B3LYP-D4/C-PCM with no outer waters run on [Cu(C4H5O6)(H2O)5]⁺ in aqueous solution, octahedral, doublet, ligand bound by 1 carboxyl O, protonated at alcohol O ×2 and carboxyl O; ligand, in any protonation state: L-tartrate finished: Cu-O(carboxy) bond length = 1.970 Å, d_min(Cu–OH2) = 2.031 Å, longest Cu–water bond distance = 2.352 Å
B3LYP-D4/C-PCM with no outer waters run on [Cu(C3H2O4)(H2O)2]⁻(aq), T-shaped, singlet, ligand bound by 1 carboxyl O; ligand, in any protonation state: malonate finished: Cu-O(carboxy) bond length = 1.919 Å, d_min(Cu–OH2) = 1.963 Å, longest Cu–water bond distance = 2.362 Å